Crystal & Space group & System & Functional & Energy relative to the unstrained cell [meV/atom] & Mean in-plane stress, positive in tension [GPa] \\
\hline
Ga6N5P & Cm & +4.5% biaxial strain in the (001) plane, other dimensions held & MACE-MPA-0 (machine-learned potential) & 38.47 & 9.503 \\